Relaxed structures from a DFT study of a Ga vacancy near the interface of SiO2 on the polar faces of GaN

They can include metastable forms and reference structures, such as a clean host or a free molecule. Learned potentials proposed many of the starting structures, and made any amorphous part.

A periodic cell (Ga78H6N75O73Si33, charge -2, net moment 1 μB), relaxed in HSE06:
265
Lattice="11.4786 0 0 -0.4415 11.4701 0 0.483 -0.349 25.1699" pbc="T T T"
N 2.295 8.892 0.428
N 8.458 7.253 0.501
N 4.594 11.157 0.593
N 9.38 4.227 0.688
N 6.247 4.925 0.728
N 3.22 5.776 0.706
N 0.112 6.52 0.712
N 5.411 8.058 0.677
N 1.888 0.505 0.844
N 1.007 3.514 0.845
N 10.709 9.611 0.815
N 7.722 10.396 0.826
N 10.313 1.234 0.897
N 7.198 1.971 0.88
N 4.11 2.768 0.951
Ga 4.071 9.393 1.218
Ga 8.013 5.478 1.262
Ga 1.874 7.104 1.263
Ga 10.254 7.784 1.258
Ga 7.197 8.593 1.327
Ga 1.024 10.134 1.327
Ga 6.76 0.161 1.38
Ga 3.72 0.93 1.353
Ga 8.975 2.478 1.437
Ga 2.762 4.039 1.436
Ga 11.118 4.783 1.371
Ga 4.997 6.247 1.366
Ga 0.562 1.75 1.501
Ga 5.88 3.23 1.516
Ga 9.454 10.934 1.49
N 8.062 5.544 3.235
N 1.892 7.096 3.226
N 10.249 7.827 3.23
N 4.086 9.368 3.196
N 6.752 0.175 3.32
N 3.679 0.944 3.315
N 11.144 4.774 3.317
N 4.986 6.306 3.294
N 7.19 8.586 3.26
N 1.017 10.121 3.272
N 0.582 1.731 3.41
N 8.952 2.49 3.376
N 5.872 3.241 3.418
N 2.766 4.027 3.358
N 9.418 10.898 3.399
Ga 3.211 5.827 3.936
Ga 0.116 6.579 3.909
Ga 8.505 7.311 3.94
Ga 5.412 8.106 3.922
Ga 2.348 8.862 3.929
Ga 1.914 0.429 3.963
Ga 10.286 1.22 4.024
Ga 7.191 1.95 4.011
Ga 4.09 2.732 4
Ga 1 3.526 4.003
Ga 9.371 4.291 3.97
Ga 6.32 5.047 3.97
Ga 10.734 9.59 3.956
Ga 7.632 10.367 3.967
Ga 4.546 11.129 3.956
N 1.902 0.44 5.9
N 7.183 1.976 5.935
N 4.093 2.755 5.935
N 1.004 3.519 5.927
N 9.373 4.295 5.91
N 6.314 5.056 5.9
N 3.224 5.828 5.864
N 0.122 6.581 5.864
N 8.509 7.319 5.875
N 5.424 8.113 5.864
N 2.343 8.868 5.86
N 10.734 9.609 5.894
N 7.63 10.386 5.888
N 4.553 11.149 5.887
N 10.289 1.22 5.954
Ga 3.669 0.945 6.547
Ga 8.945 2.502 6.55
Ga 2.771 4.061 6.542
Ga 11.148 4.798 6.528
Ga 4.995 6.351 6.518
Ga 1.9 7.093 6.513
Ga 9.392 10.876 6.549
Ga 6.757 0.178 6.564
Ga 0.595 1.72 6.563
Ga 5.874 3.279 6.565
Ga 8.054 5.57 6.598
Ga 10.256 7.841 6.561
Ga 7.185 8.605 6.607
Ga 4.113 9.365 6.616
Ga 1.023 10.127 6.551
N 4.944 6.08 8.429
N 1.907 7.088 8.44
N 6.768 0.202 8.5
N 3.657 1.004 8.479
N 0.613 1.727 8.517
N 8.938 2.506 8.473
N 5.878 3.288 8.509
N 2.749 4.086 8.468
N 11.148 4.785 8.462
N 10.281 7.841 8.514
N 7.3 8.635 8.457
N 3.999 9.464 8.478
N 0.985 10.161 8.497
N 9.412 10.91 8.479
N 8.051 5.554 8.557
Ga 10.269 1.224 9.04
Ga 7.181 1.978 9.145
Ga 4.075 2.801 9.052
Ga 1.008 3.542 9.109
Ga 9.39 4.272 9.139
Ga 0.155 6.574 9.052
Ga 2.342 8.87 9.099
Ga 10.726 9.647 9.126
Ga 4.546 11.149 9.076
Ga 1.945 0.43 9.155
Ga 3.198 5.856 9.209
Ga 8.431 7.371 9.178
Ga 7.63 10.331 9.15
Ga 6.318 5.041 9.296
N 10.292 1.232 10.947
N 4.03 2.811 10.936
N 0.166 6.57 10.966
N 2.373 8.839 11.037
N 4.553 11.171 11.048
N 7.164 1.98 11.098
N 0.975 3.518 11.078
N 9.389 4.229 11.059
N 3.242 5.827 11.118
N 10.818 9.616 11.129
N 7.738 10.397 11.097
N 1.972 0.449 11.248
N 8.51 7.327 11.194
N 6.259 5.001 11.296
Ga 4.203 9.294 11.312
Ga 0.557 1.703 11.441
Ga 10.313 7.814 11.405
N 5.487 8.081 11.643
Ga 6.793 0.159 11.681
Ga 3.802 1.069 11.676
Ga 8.955 2.45 11.715
Ga 5.76 3.157 11.721
Ga 11.138 4.828 11.653
Ga 9.504 10.933 11.705
Ga 2.756 4.057 11.767
Ga 8.082 5.496 11.787
Ga 1.906 7.075 11.8
Ga 1.125 10.069 11.868
Ga 4.934 6.335 12.048
Ga 7.235 8.672 11.951
O 4.878 2.064 13.19
O 10.687 -0.021 13.322
H 2.667 3.926 13.289
H 1.721 6.982 13.311
O 6.622 -0.137 13.432
O 11.066 5.336 13.387
O 9.019 2.014 13.473
O 8.396 5.252 13.539
O 1.425 9.683 13.62
O 7.59 9.088 13.719
O 4.714 6.152 13.889
Si 9.751 0.852 14.326
Si 9.784 5.329 14.336
Si 7.024 10.414 14.441
Si 4.927 2.396 14.795
O 6.1 3.528 14.924
Si 2.323 9.412 14.91
O 8.706 -0.17 15.032
O 3.164 8.03 14.961
O 3.42 10.612 14.974
Si 3.873 6.59 15.178
O 3.477 2.932 15.282
O 9.733 6.679 15.278
O 9.915 4.101 15.368
O 2.693 5.478 15.445
O 10.653 1.552 15.486
O 5.312 1.147 15.735
O 5.968 10.168 15.674
O 0.92 3.448 15.821
Si 2.441 3.973 15.965
O 7.426 5.695 16.046
Si 4.631 11.028 15.958
Si 10.858 3.034 16.091
Si 6.809 4.186 16.22
O 1.437 9.458 16.259
Si 8.6 6.787 16.412
O 4.754 6.693 16.593
O 8.213 8.357 16.651
O 7.855 3.13 16.847
O 10.434 9.821 16.899
O 5.632 4.354 17.327
O 2.695 3.973 17.545
Si 0.445 9.534 17.491
Si 8.958 9.524 17.499
O 4.155 10.76 17.486
O 10.342 3.038 17.654
O 8.004 10.809 17.753
Si 5.275 5.836 17.88
O 9.144 6.321 17.873
Si 8.79 3.029 18.167
O 0.496 8.136 18.336
O 0.895 10.752 18.487
O 6.62 6.316 18.708
Si 2.746 4.778 18.918
Si 4.791 -0.238 19.012
O 8.478 1.668 18.966
O 4.083 5.697 18.968
O 9.317 9.058 19.018
Si 7.924 0.161 19.059
O 1.458 5.739 19.116
Si 8.155 5.855 19.068
O 6.338 0.146 19.204
O 8.375 4.247 19.171
O 3.942 1.123 19.268
Si 0.983 7.213 19.573
Si 1.131 -0.224 20.021
O 2.792 3.591 19.997
O 3.91 10.008 20.002
O 1.622 1.29 20.319
Si 3.076 2.038 20.292
O 2.268 7.92 20.253
Si 9.396 9.996 20.339
O 8.065 10.898 20.392
O 10.609 11.062 20.374
O 8.616 6.541 20.456
O 11.246 7.001 20.647
Si 2.789 9.29 20.931
O 1.531 10.3 21.017
Si 9.79 7.278 21.287
O 9.561 8.871 21.466
O 3.943 2.163 21.646
O 5.344 0.048 22.346
O 3.207 8.912 22.457
Si 4.829 1.488 22.795
O 9.652 6.733 22.83
O 5.732 8.984 23.395
O 6.037 2.273 23.537
O 4.92 4.508 23.492
O 11.068 4.614 23.534
O 2.334 5.094 23.549
O 1.096 7.686 23.531
O 9.798 2.262 23.602
O 8.361 4.418 23.619
O 1.127 1.216 23.731
O 6.983 6.6 23.652
O 7.792 -0.222 23.793
O 4.289 6.941 23.798
Si 2.274 8.728 23.791
O 8.338 8.673 23.799
Ga 5.607 10.72 23.788
O 9.912 10.691 23.812
O 3.699 1.072 23.947
Ga 0.761 5.926 23.932
Si 8.534 7.09 23.939
O 1.664 10.242 23.859
Si 9.794 3.797 24.04
Ga 6.601 4.031 23.957
Ga 10.862 0.927 24.104
Si 3.782 5.419 24.086
Si 5.743 7.591 24.086
Si 8.452 10.202 24.235
Si 2.318 0.314 24.264
H 7.659 1.588 25.026
H 1.496 3.111 24.994
H 11.14 9.379 24.97
H 4.664 2.437 25.107

A periodic cell (Ga78H6N75O73Si33, charge -3), relaxed in HSE06:
265
Lattice="11.4786 0 0 -0.4415 11.4701 0 0.483 -0.349 25.1699" pbc="T T T"
N 2.296 8.892 0.422
N 8.459 7.254 0.496
N 4.595 11.156 0.589
N 9.381 4.226 0.678
N 6.248 4.923 0.718
N 3.222 5.774 0.697
N 0.113 6.519 0.707
N 5.412 8.058 0.67
N 1.889 0.504 0.838
N 1.008 3.513 0.839
N 10.711 9.611 0.809
N 7.723 10.396 0.819
N 10.314 1.234 0.892
N 7.2 1.97 0.872
N 4.111 2.765 0.943
Ga 4.073 9.391 1.224
Ga 8.014 5.477 1.264
Ga 1.877 7.101 1.266
Ga 10.257 7.784 1.262
Ga 7.197 8.593 1.331
Ga 1.026 10.133 1.331
Ga 6.761 0.161 1.383
Ga 3.722 0.929 1.359
Ga 8.975 2.478 1.437
Ga 2.764 4.037 1.436
Ga 11.12 4.781 1.372
Ga 4.998 6.246 1.366
Ga 0.563 1.75 1.503
Ga 5.881 3.23 1.515
Ga 9.455 10.932 1.491
N 8.063 5.543 3.227
N 1.894 7.095 3.22
N 10.251 7.827 3.225
N 4.089 9.366 3.192
N 6.753 0.174 3.316
N 3.681 0.942 3.312
N 11.146 4.773 3.311
N 4.988 6.303 3.283
N 7.19 8.584 3.256
N 1.019 10.12 3.27
N 0.583 1.73 3.407
N 8.953 2.489 3.369
N 5.873 3.24 3.41
N 2.768 4.026 3.351
N 9.419 10.896 3.395
Ga 3.218 5.826 3.948
Ga 0.119 6.578 3.915
Ga 8.506 7.309 3.943
Ga 5.412 8.097 3.939
Ga 2.351 8.859 3.934
Ga 1.916 0.429 3.969
Ga 10.287 1.219 4.028
Ga 7.191 1.952 4.016
Ga 4.093 2.734 4.006
Ga 1.004 3.527 4.008
Ga 9.372 4.291 3.973
Ga 6.318 5.049 3.982
Ga 10.735 9.588 3.961
Ga 7.632 10.365 3.971
Ga 4.548 11.126 3.962
N 1.904 0.439 5.899
N 7.185 1.974 5.931
N 4.095 2.757 5.931
N 1.005 3.517 5.924
N 9.377 4.292 5.906
N 6.322 5.053 5.892
N 3.221 5.828 5.856
N 0.121 6.58 5.862
N 8.512 7.318 5.87
N 5.424 8.102 5.863
N 2.347 8.867 5.858
N 10.736 9.607 5.894
N 7.631 10.386 5.884
N 4.555 11.148 5.887
N 10.291 1.217 5.951
Ga 3.674 0.949 6.55
Ga 11.149 4.797 6.531
Ga 1.908 7.086 6.517
Ga 6.76 0.178 6.566
Ga 0.597 1.721 6.567
Ga 8.946 2.501 6.553
Ga 5.877 3.288 6.58
Ga 2.778 4.071 6.556
Ga 8.049 5.567 6.6
Ga 4.994 6.333 6.623
Ga 10.254 7.837 6.568
Ga 7.174 8.598 6.61
Ga 4.126 9.353 6.626
Ga 1.028 10.123 6.553
Ga 9.39 10.873 6.554
N 1.909 7.082 8.437
N 7.336 8.658 8.447
N 6.778 0.199 8.5
N 3.656 1.016 8.477
N 0.609 1.72 8.518
N 8.945 2.502 8.473
N 5.894 3.258 8.511
N 2.726 4.074 8.47
N 11.141 4.781 8.461
N 8.049 5.55 8.55
N 4.96 6.162 8.459
N 10.286 7.835 8.518
N 3.988 9.499 8.478
N 0.985 10.158 8.494
N 9.421 10.915 8.479
Ga 10.273 1.225 9.043
Ga 4.078 2.822 9.039
Ga 0.168 6.566 9.048
Ga 1.95 0.428 9.145
Ga 7.183 1.978 9.142
Ga 1.009 3.542 9.103
Ga 9.378 4.276 9.134
Ga 2.348 8.858 9.086
Ga 10.727 9.642 9.119
Ga 4.548 11.169 9.07
Ga 6.246 5.091 9.237
Ga 3.284 5.868 9.172
Ga 8.417 7.361 9.169
Ga 7.638 10.338 9.151
N 4.031 2.811 10.929
N 10.296 1.229 10.954
N 0.163 6.566 10.965
N 2.376 8.836 11.026
N 4.557 11.175 11.043
N 7.169 1.976 11.101
N 0.973 3.518 11.074
N 9.387 4.227 11.059
N 3.242 5.824 11.111
N 10.819 9.614 11.125
N 7.74 10.399 11.1
N 1.975 0.446 11.243
N 8.505 7.326 11.191
N 6.254 5.004 11.287
Ga 4.211 9.289 11.276
Ga 0.565 1.706 11.424
Ga 10.309 7.811 11.383
Ga 11.137 4.824 11.645
Ga 6.792 0.16 11.678
Ga 3.804 1.071 11.662
Ga 8.957 2.449 11.713
Ga 5.764 3.169 11.688
N 5.484 8.095 11.692
Ga 9.507 10.929 11.704
Ga 2.759 4.063 11.753
Ga 8.068 5.491 11.77
Ga 1.913 7.066 11.782
Ga 1.131 10.063 11.851
Ga 4.934 6.333 12.024
Ga 7.237 8.671 11.951
O 4.872 2.057 13.187
O 10.671 -0.043 13.335
H 2.657 3.911 13.277
H 1.717 6.997 13.297
O 6.628 -0.129 13.436
O 11.076 5.307 13.392
O 9.028 2.019 13.477
O 8.4 5.257 13.53
O 1.426 9.687 13.614
O 7.608 9.097 13.722
O 4.712 6.147 13.884
Si 9.748 0.849 14.326
Si 9.786 5.321 14.325
Si 7.029 10.418 14.439
Si 4.924 2.389 14.783
O 6.099 3.522 14.924
Si 2.323 9.41 14.899
O 3.164 8.029 14.969
O 3.418 10.611 14.976
O 8.698 -0.158 15.05
Si 3.875 6.587 15.167
O 3.479 2.928 15.287
O 9.739 6.671 15.274
O 9.906 4.101 15.374
O 10.655 1.548 15.489
O 2.692 5.479 15.452
O 5.31 1.146 15.737
O 5.97 10.165 15.672
O 0.918 3.449 15.822
Si 2.441 3.971 15.957
O 7.426 5.689 16.047
Si 4.634 11.026 15.951
Si 10.856 3.033 16.085
Si 6.807 4.179 16.215
O 1.434 9.456 16.251
Si 8.604 6.779 16.404
O 4.756 6.691 16.59
O 8.215 8.349 16.649
O 7.851 3.124 16.848
O 10.433 9.821 16.898
O 5.634 4.35 17.328
O 2.692 3.968 17.542
Si 0.445 9.531 17.482
Si 8.956 9.52 17.493
O 4.16 10.754 17.483
O 10.342 3.035 17.654
O 8 10.803 17.754
Si 5.276 5.834 17.872
O 9.146 6.316 17.869
Si 8.79 3.025 18.163
O 0.496 8.134 18.332
O 0.898 10.749 18.481
O 6.62 6.314 18.707
Si 2.747 4.775 18.912
Si 4.792 -0.241 19.006
O 8.479 1.664 18.965
O 4.085 5.694 18.963
O 9.315 9.054 19.014
Si 7.923 0.158 19.058
O 1.46 5.737 19.114
Si 8.156 5.852 19.063
O 6.337 0.144 19.207
O 8.375 4.244 19.17
O 3.942 1.121 19.259
Si 0.983 7.212 19.569
Si 1.133 -0.226 20.013
O 2.794 3.59 19.993
O 3.908 10.008 19.999
O 2.267 7.92 20.247
O 1.624 1.288 20.31
Si 3.078 2.036 20.285
Si 9.397 9.993 20.333
O 8.617 6.539 20.45
O 8.066 10.895 20.39
O 10.61 11.06 20.364
O 11.246 6.997 20.641
Si 2.789 9.289 20.93
O 1.53 10.299 21.012
Si 9.79 7.275 21.284
O 9.566 8.869 21.459
O 3.948 2.156 21.636
O 5.345 0.041 22.345
O 3.207 8.909 22.453
Si 4.831 1.483 22.79
O 9.651 6.732 22.826
O 5.734 8.983 23.386
O 6.04 2.272 23.524
O 4.922 4.507 23.484
O 11.067 4.618 23.522
O 2.337 5.098 23.536
O 1.099 7.685 23.523
O 9.809 2.264 23.587
O 8.361 4.41 23.604
O 6.987 6.603 23.646
O 1.129 1.212 23.72
O 7.792 -0.224 23.782
O 4.293 6.939 23.789
Si 2.276 8.727 23.793
O 8.343 8.675 23.788
O 1.669 10.242 23.849
Ga 5.607 10.717 23.793
O 9.911 10.694 23.801
O 3.698 1.074 23.937
Ga 0.764 5.925 23.934
Si 8.535 7.094 23.939
Si 9.796 3.797 24.033
Ga 6.602 4.03 23.956
Ga 10.864 0.927 24.105
Si 3.784 5.418 24.082
Si 5.745 7.591 24.083
Si 8.453 10.203 24.232
Si 2.319 0.313 24.262
H 7.661 1.586 25.019
H 1.496 3.109 24.989
H 11.142 9.378 24.965
H 4.662 2.432 25.1

A periodic cell (Ga78H6N75O73Si33, charge +4, net moment 1 μB), relaxed in HSE06:
265
Lattice="11.4786 0 0 -0.4415 11.4701 0 0.483 -0.349 25.1699" pbc="T T T"
N 2.279 8.856 0.414
N 8.447 7.203 0.506
N 4.575 11.127 0.575
N 9.376 4.179 0.693
N 3.204 5.739 0.714
N 0.099 6.48 0.691
N 5.397 8.011 0.697
N 1.869 0.464 0.837
N 0.988 3.47 0.833
N 6.23 4.883 0.753
N 10.696 9.564 0.808
N 10.3 1.199 0.893
N 7.187 1.937 0.884
N 4.091 2.726 0.944
N 7.71 10.356 0.863
Ga 4.039 9.37 1.134
Ga 8.006 5.422 1.193
Ga 1.853 7.076 1.199
Ga 10.248 7.739 1.196
Ga 6.734 0.126 1.317
Ga 3.696 0.888 1.296
Ga 11.11 4.745 1.325
Ga 4.975 6.196 1.325
Ga 7.195 8.551 1.264
Ga 1.011 10.098 1.276
Ga 8.966 2.433 1.407
Ga 2.739 3.989 1.382
Ga 9.458 10.902 1.445
Ga 0.548 1.706 1.468
Ga 5.857 3.175 1.482
N 8.058 5.482 3.224
N 1.859 7.065 3.216
N 10.244 7.786 3.22
N 4.035 9.356 3.16
N 6.719 0.142 3.311
N 3.649 0.905 3.309
N 2.736 3.965 3.339
N 11.13 4.73 3.312
N 4.953 6.251 3.346
N 7.179 8.547 3.301
N 0.993 10.081 3.261
N 0.563 1.682 3.409
N 8.931 2.438 3.387
N 5.842 3.181 3.419
N 9.418 10.86 3.393
Ga 5.343 8.105 3.729
Ga 3.122 5.758 3.832
Ga 8.526 7.23 3.826
Ga 7.633 10.387 3.845
Ga 1.891 0.382 3.929
Ga 9.37 4.23 3.931
Ga 6.333 4.961 3.866
Ga 0.096 6.527 3.862
Ga 2.309 8.832 3.884
Ga 10.728 9.55 3.909
Ga 4.511 11.104 3.908
Ga 10.278 1.179 3.99
Ga 7.171 1.905 3.976
Ga 4.054 2.678 3.962
Ga 0.973 3.47 3.962
N 5.36 8.093 5.794
N 1.877 0.379 5.907
N 7.148 1.925 5.943
N 4.057 2.704 5.944
N 0.975 3.464 5.917
N 9.344 4.249 5.918
N 6.294 5 5.901
N 3.161 5.756 5.85
N 0.094 6.527 5.874
N 8.491 7.256 5.873
N 2.316 8.828 5.862
N 10.719 9.555 5.892
N 7.617 10.357 5.887
N 4.524 11.105 5.888
N 10.264 1.161 5.965
Ga 4.94 6.28 5.968
Ga 7.161 8.56 5.976
Ga 6.713 0.136 6.522
Ga 3.629 0.895 6.535
Ga 0.581 1.667 6.529
Ga 8.92 2.445 6.508
Ga 5.825 3.214 6.518
Ga 2.724 3.98 6.52
Ga 11.131 4.731 6.498
Ga 1.869 7.058 6.459
Ga 10.252 7.801 6.501
Ga 9.404 10.821 6.509
Ga 8.032 5.503 6.555
Ga 4.052 9.351 6.56
Ga 0.993 10.084 6.557
N 1.917 7.05 8.411
N 6.74 0.129 8.508
N 3.634 0.923 8.502
N 0.603 1.658 8.503
N 8.9 2.433 8.459
N 5.819 3.259 8.502
N 2.708 4.008 8.487
N 11.135 4.717 8.466
N 10.21 7.803 8.49
N 4.055 9.374 8.476
N 9.412 10.784 8.484
N 7.996 5.504 8.568
N 0.978 10.077 8.552
N 6.764 8.41 8.847
N 5.767 7.913 8.868
Ga 10.289 1.173 9.003
Ga 0.132 6.526 8.995
Ga 7.145 1.929 9.131
Ga 4.026 2.716 9.092
Ga 9.416 4.156 9.128
Ga 2.361 8.818 9.128
Ga 4.504 11.101 9.119
Ga 1.904 0.38 9.22
Ga 0.94 3.421 9.193
Ga 10.741 9.543 9.247
Ga 2.882 5.698 9.29
Ga 7.727 10.635 9.289
Ga 8.713 7.068 9.368
Ga 6.496 4.731 9.45
N 10.23 1.163 10.879
N 0.233 6.517 10.862
N 3.991 2.755 10.972
N 7.12 1.945 11.079
N 9.355 4.206 11.061
N 3.267 5.768 11.101
N 2.384 8.787 11.075
N 7.744 10.359 11.149
N 4.534 11.142 11.104
N 0.896 3.422 11.214
N 8.525 7.261 11.239
N 1.925 0.402 11.277
N 6.238 4.928 11.327
N 10.789 9.473 11.282
Ga 4.1 9.363 11.538
Ga 11.112 4.842 11.633
Ga 0.427 1.554 11.736
Ga 8.93 2.398 11.669
Ga 9.568 10.912 11.749
Ga 6.769 0.16 11.757
Ga 3.735 1.03 11.758
Ga 5.706 3.057 11.825
Ga 2.711 3.961 11.828
Ga 1.905 7.028 11.807
Ga 10.402 7.593 11.78
N 5.485 8.06 11.751
Ga 8.058 5.427 11.877
Ga 1.112 10.036 11.936
Ga 7.345 8.64 12.027
Ga 4.904 6.197 12.096
O 10.617 6.07 13.06
O 10.972 0.373 13.186
O 4.896 2.02 13.23
H 2.76 4.028 13.349
H 1.702 6.856 13.309
O 8.947 2.004 13.42
O 6.202 11.197 13.453
O 8.225 5.279 13.627
O 1.541 9.743 13.645
O 7.573 8.956 13.775
O 4.801 6.273 13.883
Si 9.835 0.974 14.286
Si 9.644 5.585 14.319
Si 7.116 10.359 14.484
O 8.512 11.175 14.754
Si 4.98 2.419 14.861
O 6.091 3.616 14.889
O 3.17 8.041 14.884
O 10.237 4.256 14.958
Si 2.411 9.47 14.975
O 3.585 10.598 14.981
Si 3.911 6.642 15.209
O 3.525 2.921 15.318
O 9.646 6.836 15.319
O 2.788 5.468 15.357
O 10.604 1.706 15.476
O 5.446 1.172 15.743
O 1.018 3.463 15.739
O 6.127 10.235 15.754
Si 10.93 3.213 15.991
Si 2.514 4.001 15.992
O 7.387 5.843 16.034
Si 4.748 11.06 16.023
Si 6.797 4.317 16.193
O 1.524 9.544 16.294
Si 8.526 6.942 16.486
O 4.766 6.777 16.595
O 7.931 3.308 16.721
O 8.196 8.516 16.687
O 10.501 9.851 16.86
O 5.627 4.443 17.302
O 10.359 3.36 17.5
Si 0.491 9.576 17.52
Si 9.036 9.639 17.526
O 4.23 10.809 17.518
O 2.689 4.087 17.559
O 8.127 10.961 17.702
Si 5.276 5.917 17.908
O 9.123 6.447 17.895
Si 8.829 3.197 18.082
O 0.536 8.15 18.299
O 0.902 10.782 18.531
O 6.617 6.413 18.706
O 8.585 1.806 18.835
Si 8.022 0.306 19.012
Si 2.758 4.854 18.966
O 4.082 5.794 18.974
O 9.399 9.185 19.038
Si 4.89 -0.178 19.055
O 8.361 4.347 19.126
Si 8.144 5.953 19.095
O 6.433 0.264 19.154
O 1.465 5.791 19.198
O 4.007 1.155 19.321
Si 0.999 7.288 19.592
O 2.884 3.65 20.004
O 4.043 10.034 20.017
Si 1.194 -0.149 20.06
O 2.275 8.03 20.245
O 1.639 1.388 20.282
Si 3.111 2.09 20.305
Si 9.441 10.099 20.381
O 8.158 11.071 20.358
O 8.606 6.613 20.483
O 10.704 11.089 20.51
O 11.243 7.132 20.654
Si 2.873 9.366 20.924
O 1.691 10.456 21.047
Si 9.784 7.367 21.293
O 9.479 8.945 21.502
O 3.918 2.198 21.704
O 5.373 0.067 22.295
O 3.238 8.939 22.467
Si 4.82 1.477 22.795
O 9.676 6.755 22.83
O 5.724 8.956 23.426
O 4.923 4.486 23.499
O 11.062 4.56 23.536
O 1.106 7.638 23.506
O 6.017 2.238 23.599
O 9.739 2.214 23.625
O 2.32 5.032 23.566
O 1.114 1.2 23.743
O 8.361 4.435 23.671
O 6.966 6.551 23.654
Si 2.262 8.703 23.742
Ga 5.6 10.703 23.718
O 7.781 -0.248 23.847
O 4.266 6.913 23.813
Ga 6.597 3.997 23.921
Ga 0.748 5.887 23.867
Si 8.524 7.033 23.915
O 8.293 8.62 23.864
O 1.597 10.189 23.878
O 9.906 10.638 23.86
O 3.71 0.978 23.952
Si 9.787 3.754 24.027
Ga 10.846 0.889 24.058
Si 3.769 5.384 24.065
Si 5.731 7.548 24.07
Si 2.298 0.267 24.235
Si 8.437 10.157 24.244
H 7.649 1.563 25.027
H 1.47 3.06 24.98
H 11.127 9.342 24.962
H 4.673 2.397 25.098
